wurtzite AlN (space group P63mc), Ge on Al's site next to Zr on Al's site, charge +1, spin 1/2, about Cs symmetry, nucleus: N with 1 Ge at 1.85 Å, 2 Al at 1.91 Å and 1 Zr at 2.24 Å, 2.24 Å from the atom with the most spin by PBEsol on HSE06 geometries (remark: this charge is never the stable one) -> quadrupolar coupling constant CQ for nitrogen-14 1.89 MHz, spin density integrated over the atom's Voronoi cell 0.050 electrons
amorphous oxide with a metal composition of In:Ga:Zn = 5:1:3, O atom (of a hydroxyl; neighbours Ga at 1.97 Å (which has 4 O), In at 2.16 Å (5 O), Zn at 2.35 Å (5 O); H at 0.994 Å; 0.99 Å from the defect) at interstitial H (charge +1; as a hydroxyl; nearest metals Ga at 2.3 Å, In at 2.5 Å, Ga at 2.8 Å, In at 2.9 Å and Zn at 3.0 Å), 1 eV broadening, energy scale calibrated to ZnO's measured peak by r2SCAN with a full core hole (remark: such values missed their lab check; a learned potential made the glass; includes a lasting rearrangement of the glass) -> oxygen K-edge XAS onset (0.25 Mb cross-section threshold) 533.79 eV, normalized first moment of the O K-edge XAS spectrum over 528–548 eV 539.37 eV, position of the 1st of 2 absorption peaks at the O K edge 536.9 eV, energy position of oxygen K-edge XANES peak 2 of 2 539.6 eV
*N2H4 → *NH2NH + *H on CH2CHCH2*-precovered Rh(211), 2.8 CH2CHCH2* nm⁻², 1.07 nm² cell by optB88-vdW//rev-vdW-DF2 (remark: the same calculation in rev-vdW-DF2 missed its lab check on clean surfaces' barriers) -> intrinsic activation energy of the surface step, from the adsorbed reactant 0.75 eV, ETS(covered) − ETS(clean), both relative to the gas phase 0.45 eV
bare (100) surface of Si0.5Ge0.5, p(2×2) reconstructed with tilted dimers, etch step SF6(g) → 2 F (each on 1 Si) + SF4 (on 1 Ge), where the SF4 is held only through its F, with no bond from its S to the surface (SF6 breaking its S-F bond), 1.22 nm² cell by r2SCAN+rVV10 (remark: not checked against measurements; one random arrangement of the alloy) -> pre-reaction adsorption energy (negative = favorable) -0.27 eV, energy of reaction (infinitely separated reactants to product) -4.86 eV
diamond cubic Si, S on a lattice site paired with an interstitial H atom, charge 0, spin 1/2, about C3v symmetry, nucleus: Si with 4 Si at 2.35 to 2.36 Å, 5.88 Å from the atom with the most spin, mean of 3 alike by r2SCAN on HSE06 geometries (remark: the cell is far too small for this state) -> spin density integrated over the atom's Voronoi cell 0.005 electrons
reaction SiH3N(CH3)2* → N(CH3)2* + SiH3* on Si-terminated CoSi2(111) precovered with 3.4 acac per nm², 1.49 nm² cell, acac: acetylacetonate by harmonic transition-state theory on optB88-vdW//rev-vdW-DF2 (remark: the same calculation in rev-vdW-DF2 missed its lab check on clean surfaces' barriers; the surface itself rearranges; the layer rearranges into a lower form than its reference; an adsorbed state may be short-lived; it may split as it lands; the layer has a lower arrangement that the search missed; counts from the reactant's rearranged layer; the top may be too high, as its layer is in a higher form than the reactant's; may be too fast, as any rise to the separated fragments isn't counted) -> base-10 logarithm of the forward reaction rate constant in s⁻¹ at 200 °C -9.0, base-10 logarithm of the forward reaction rate constant in s⁻¹ at 300 °C -5.9, base-10 logarithm of the forward reaction rate constant in s⁻¹ at 400 °C -3.6
non-crystalline InGaZnO4 formed by cooling at 3 kelvin per picosecond, O atom (bonded to 1 In, 1 Ga and 1 Zn; 2.54 Å from the defect) at an O vacancy with one H 2.2 Å away (charge -1; as H on metal; the missing O was bonded to 1 In, 1 Ga and 2 Zn; the metals nearest to the vacant site are Ga at 1.7 Å, Zn at 1.8 Å, Zn at 2.3 Å, In at 2.4 Å and Zn at 2.9 Å) by HSE06 on r2SCAN geometries (remark: such values missed their lab check; a learned potential made the glass; metals trap two of the electrons, and in HSE06 such forms are almost never as stable as charge +1) -> nuclear quadrupole coupling constant C_Q of ¹⁷O 5.43 MHz
vitreous Hf2Si2O5N2, reaction Hf-N + H2 → Hf-H + H-N of one molecule with one Hf-N bond, at one 2.05 Å bond picked for a low transition state, with the attacked Hf bonded to 4 O and 1 N, and the leaving N to 1 Si and 2 Hf at angles of 99° and 122° to the bond by r2SCAN+rVV10 (remark: this method missed its lab check on reaction energies; a learned potential made the glass; other bonds change too; the search is unsure in glasses with a metal; the attacked bond doesn't fully break) -> reaction energy relative to the gas-phase molecule and the pristine glass (negative = exothermic) 0.04 eV
B1 MgO, Sc substitutional on Mg paired with a Ti substitutional on Mg, in its lowest form at each charge by HSE06 (remark: the pair may not be bound; the supercell may bias an open shell's anisotropy; not checked against measurements) -> lower bound over defect orientations of the formation energy change per unit tensile biaxial strain in the (001) plane, charge +2, Fermi level at VBM -130 meV/%, maximum dE_f/dε over defect orientations for biaxial tensile strain in the (001) plane, q = +2, EF at the VBM -103 meV/%, rate of change of the formation energy with uniaxial-stress tensile strain along [110], q = +2, Fermi energy at the valence band edge, lowest value over orientations -66 meV/%, upper limit over orientations of the formation energy vs. tensile strain slope, uniaxial stress along [110], charge +2, Fermi energy at the valence band edge -49 meV/%
Hf_Mg + V_Mg co-doped rocksalt MgO (2 and 2 per 16 f.u.), lowest arrangement found, stress-free, space group C2/m, pseudocubic axes a ≤ b ≤ c, single domain at 0 K and fixed strain by GGA-PBEsol (remark: not checked against measurements; r2SCAN+rVV10 misses the rise in permittivity seen in real (Be,Mg)O films) -> dielectric constant along c between fields of ±1 MV/cm 14.2, polarization change ΔP along c under an applied field of 1 MV/cm 1.17 μC/cm2, Wst (1 MV/cm, E ∥ c) 0.59 J/cm³
one Br atom on free-standing graphene with a four-atom hole (one C and its three neighbours) by r2SCAN+rVV10 (remark: r2SCAN+rVV10 missed the one such barrier measured; bonds of the sheet break open) -> permeation barrier across the sheet relative to the landing site 0.88 eV, ΔE from the free atom to the saddle point for through-sheet diffusion -0.43 eV, transition-state energy for passing through the sheet, relative to ½ Br2 0.73 eV, energy at the transition state for passing through, with respect to adsorption on the pristine sheet 0.31 eV
hydroxylated anatase TiO2(001), with 4.7 terminal OH per nm², reaction O-Ti(OiPr)3* → O-Ti(OH)(OiPr)2* + MeCH=CH2 (alkene elimination; following O-H* + Ti(OiPr)4 → O-Ti(OiPr)3* + iPrOH; the grafted Ti is bonded to one O and one OH of the surface), 1.28 nm² cell by RPBE//r2SCAN+rVV10 (remark: not checked against measurements; the forward barrier counts from a state in which a bond has already changed) -> Ea from an intermediate 1.86 eV, reverse barrier height with respect to the products in their adsorbed state 0.95 eV
gaseous CH2BrI, name: bromoiodomethane by G0W0@ωB97X-D3(BJ)//ωB97X-D3(BJ) (remark: not checked against measurements) -> negative of the energy of occupied level 6 relative to vacuum, counted from the highest, degenerate levels grouped 20.5 eV, negative of the energy of occupied level 7 relative to vacuum, counted from the highest, degenerate levels grouped 22.9 eV, negative of the energy of occupied level 8 relative to vacuum, counted from the highest, degenerate levels grouped 26.0 eV
amorphous In-Zn oxide (In:Zn = 5:1), In atom (bonded to 5 O at 2.08 to 2.24 Å), defect-free, quenched sample 5 by r²SCAN (remark: such values missed their lab check, which had only other elements; a learned potential made the glass) -> ¹¹⁵In NQCC (C_Q) 200 MHz, asymmetry ηQ of the quadrupole coupling tensor 0.83
SiO2/Si(001) stack, Si dangling bond (backed by three Si, a model of the Pb1 centre) with added S (charge -1; at the interface; nearest its centre are S at 1.0 Å, Si at 1.0 Å and Si at 2.5 Å) in a stack by PBEsol on HSE06 geometries (remark: atoms' shifts narrowly missed their lab check; one small model of the interface) -> initial-state Si 2p XPS shift produced by the defect at a single atomic site 4.0 Å from its center -0.40 eV, defect-induced chemical shift of the oxygen 1s binding energy (initial state, one atom, lower-valued of 2 environments at 4.1 Å from the defect centre) -0.43 eV, defect-induced ΔEB(O 1s) (initial state, one atom 4.1 Å from the defect center, higher of 2 distinct values there) -0.37 eV, initial-state O 1s XPS shift produced by the defect at a single atomic site 4.2 Å from its center -0.39 eV, initial-state Si 2p XPS shift produced by the defect at a single atomic site 4.6 Å from its center -0.29 eV
alpha-quartz GeO2, Al substitutional on Ge paired with a vacancy on the O sublattice, charge 0, spin 1/2, about C1 symmetry, nucleus: O with 2 Ge at 1.74 Å, 4.43 Å from the atom with the most spin by HSE06 -> principal component of A(¹⁷O) with the smallest absolute value -6.55 MHz, ¹⁷O principal hyperfine coupling constant (middle by magnitude) -6.63 MHz, ¹⁷O principal hyperfine coupling constant (largest in magnitude) -9.68 MHz, core correction A1c to the ¹⁷O Fermi-contact hyperfine coupling 0.64 MHz
hydroxylated wurtzite ZnO(10-10), with 3.0 terminal OH, 3.0 bridging OH and 3.0 H2O per nm², O atom (in C5H7O2; bonded to C, and to Zn of the surface; one of 2 alike) of reacted acetylacetone (enol) (split into C5H7O2 (on Zn) and H (on O)), coverage 0.75 per nm² by r2SCAN on r2SCAN+rVV10 geometries (remark: other products may be lower) -> Q_Bader of O (ground state) -1.23 e, O Bader charge (core-hole state, incl. hole charge) -0.74 e, core-hole-induced increase in the adsorbate's Bader electron count (overestimates CT) 0.16, range of initial-state O 1s core-level shifts among like atoms (max − min) 0.18 eV
Ni(cyclo[C(CHCH3)CHCHCHCH])(EtCp) adsorbed on Ni/Si-terminated NiSi(010) (axes b < a < c) by rev-vdW-DF2 (remark: an adsorbate's ring lies on the surface, and has nearly left its metal) -> shortest bond from adsorbate Ni to surface Ni 2.31 Å, d_min(Ni–Si), adsorbate Ni to surface Si 2.56 Å, d_min(C–Si), adsorbate C to surface Si 1.93 Å, d_min(C–Ni), adsorbate C to surface Ni 2.26 Å, longest carbon-carbon bond length in the adsorbate 1.55 Å, longest Ni–C bond in the adsorbed species 2.07 Å
α-cristobalite SiO2(101) with a single-silanol density of 4.9 nm⁻², band of the Hf-O stretch of OH bonded to Hf (the 3rd highest in wavenumber of 3 such; 2 modes per cell) at the reacting site after the step O-HfCl(OH)2* + H2O → O-Hf(OH)3* + HCl (earlier: HfCl4 binds at O-H and loses Cl as HCl, then H2O replaces the grafted group's Cl with OH, releasing HCl (twice)), 1.6 nm² cell by rev-vdW-DF2 (remark: such values missed their lab check in r2SCAN+rVV10; the product may have lower forms; less sure, as it couples to atoms that were held) -> intensity-weighted mean harmonic frequency 537 cm⁻¹
hydrogen interstitial defect in amorphous In-Si-Zn oxide of metal composition In:Si:Zn = 3:1:2, Fermi level at the conduction band minimum, against ½H2 by DD-PBE0 (remark: a learned potential made the glass; not checked against measurements) -> standard deviation of the formation energy over sites, charge state +1 0.30 eV, standard deviation of the formation energy over sites in charge state -1 (only hydride configurations counted for charge -1) 0.42 eV
N2O adsorbed on Ru(0001) with a precoverage of 5.9 CH3 nm⁻², 1.02 nm² cell by optB88-vdW//rev-vdW-DF2 (remark: the same calculation in rev-vdW-DF2 missed its lab check on clean surfaces) -> chemisorption or physisorption energy (negative if bound) -1.32 eV
second transition state in the aqueous cleavage of the Si-C bond of SiF3-CH=CH2 (a cluster model of a low-k film, as made or after a plasma) by F⁻, 3 further explicit waters, etchant at 1 mol/L, associative path; at this point: Si-O forms by B3LYP-D4/C-PCM -> Si–C distance to the leaving group 1.865 Å, magnitude of the unstable-mode frequency 46 cm⁻¹, incipient Si–O bond length 2.770 Å, angle between the forming bond and the leaving-group bond 179 °
reaction Mo(N(CH3)2)4* → Mo(N(CH3)2)3* + N(CH3)2* on Mo(110) precovered with 5.7 CH3 per nm², 1.75 nm² cell by harmonic transition-state theory on rev-vdW-DF2 (remark: this method missed its lab check on clean surfaces' barriers; may be too fast, as any rise to the separated fragments isn't counted) -> base-10 logarithm of the forward reaction rate constant in s⁻¹ at 200 °C 7.1, base-10 logarithm of the forward reaction rate constant in s⁻¹ at 300 °C 8.0, base-10 logarithm of the forward reaction rate constant in s⁻¹ at 400 °C 8.7
the aqueous cleavage of the B-O bond of B(OH)2-OSi(OH)3 (a cluster model of borosilicate glass) by water, 2 further explicit waters, in pure water, associative path by ωB97M-V/SMD//B3LYP-D4 (remark: this method missed its lab check) -> overall free-energy barrier ΔG‡ (25 °C, largest climb from the reactants or any earlier minimum) 72.2 kJ mol⁻¹, base-10 logarithm of the per-bond Eyring rate (s⁻¹) in neat water at 25 °C 0.1
interstitial Ta in amorphous Al2O3, charge 0, mean over cells by PBEsol on r2SCAN geometries (remark: not checked against measurements; a learned potential made the glass; a lower path may be missing) -> ΔE‡ for 10 Å migration from the lowest-energy site 4.50 eV
wurtzite GaN (space group P63mc), B on Ga's site next to Sc on Ga's site, charge 0, Cs symmetry, local vibrational mode: the 3rd highest of 6, mostly of atoms other than the defect's B, in a phonon gap by HSE06 at r2SCAN's lattice (remark: its lab check passed, but had no case like this) -> harmonic frequency 465 cm⁻¹
HfBr4(ads) → HfBr3(ads) + Br(ads) on HfN(100) with mixed Hf/N termination by rev-vdW-DF2 -> transition-state Hf–Br bond length for the bond being broken 3.88 Å, ν‡ (magnitude of the imaginary frequency, fixed slab) 38 cm⁻¹, total net Bader charge of the adsorbed species in the TS geometry -1.11 e, ΔZPE‡ (forward) -0.01 eV
SiF3-OSi(OH)3 cluster model of SiO2 at the second transition state of silicon–oxygen bond scission by OH⁻ in aqueous medium, 4 further explicit waters, etchant at 1 mol/L, associative path; at this point: 2 H transfers by ωB97M-V/SMD//B3LYP-D4 -> WBI of the Si–O bond to the leaving group 0.70, central Si atomic charge (IAO) 2.02 e, q_IAO(leaving O) -1.04 e
vitreous LaAlO3, reaction Al-O + NH3 → Al-NH2 + H-O of one molecule with one Al-O bond, at one 1.76 Å bond picked as typical, with the attacked Al bonded to 4 O, and the leaving O to 2 Al and 1 La at angles of 120° and 134° to the bond, with the molecule beside it, before it reacts by r2SCAN+rVV10 (remark: a learned potential made the glass; other bonds change too) -> internuclear distance r between the attacked aluminum and the leaving oxygen 1.82 Å, distance of the molecule's nitrogen atom from the attacked aluminum atom 2.06 Å, d(N_molecule–H_transferred) 1.02 Å, distance between the leaving O and the transferred H 1.90 Å
AlSb (space group F-43m), Nb on Al's site by r2SCAN+rVV10 with HSE06 band edges -> zero-phonon energy for hole capture at a centre of charge -1 1.42 eV, structural relaxation energy after a defect of charge -1 captures a hole 0.68 eV, emission FWHM at room temperature for hole capture in charge state -1 0.44 eV
the gas-phase reaction Si(CH3)2(N(CH3)2)2 + Si(NH2)(OSiH3)3 → Si(CH3)2(NH2)(N(CH3)2) + Si(OSiH3)3(N(CH3)2), second reactant: a molecular model of an amino group on oxide; surface modeled: silicon oxynitride by r2SCAN-D4//ωB97X-D3(BJ) (remark: not checked against measurements) -> H(products) − H(reactants) at 298 K -0.5 kJ mol⁻¹
gas-phase ion-pair formation e⁻ + Co(vtms)(CO)2(NO) → Co(vtms)(CO)(NO)⁻ + CO⁺ + e⁻, vtms: vinyltrimethylsilane by ωB97M-V//ωB97X-D3(BJ) (remark: not checked against measurements; the double hybrid and the other functionals disagree; spin-contaminated) -> Eth (thermochemical, 0 K) 14.01 eV